crystal, space group, case, functional, remark, result
LiLa3Y3Al3Se14, P3, (10-10) surface, r²SCAN+rVV10, -, specific surface energy 0.68 J m-2
Sb4As2Te3, "P-3m1, trigonal", -, r²SCAN+D4, -, ⟨ε_2^inter⟩ (λ = 800–2500 nm) 42.5
Li2Ag4PbBr8, "P-3m1, trigonal", -, HSE, -, computed E_g^dir 3.11 eV
Ca4Cu5O10, "Cmme, orthorhombic", -, r²SCAN+U, -, incompressibility 115 GPa
CsTaI6 (31-5), "C2/c, monoclinic", -, r²SCAN+rVV10, -, specific surface energy 0.19 J m-2
Rb4Hf2(O2)F10, Immm, -, r²SCAN+rVV10, -, E_f -3.35 eV per atom
NaPb4LaSe6 (101), "I4_1/amd, tetragonal", -, r²SCAN, -, specific surface energy 0.27 J m-2
Tc2GaAlGe2 (103), "P4mm, tetragonal", -, r²SCAN, may be polar, specific surface energy 2.01 J m-2